DFT-r2SCAN gives CdCl2-type MgCl2 a density-of-states mass of the electrons of 0.39 mₑ, an electron mass in the lightest direction of 0.36 mₑ, an electron mass in the heaviest direction of 0.45 mₑ, an electrons' distance to the next band at their edge of 1.35 eV, a density-of-states mass of the holes in r2SCAN of 3.04 mₑ and a hole mass in the lightest direction of 0.67 mₑ.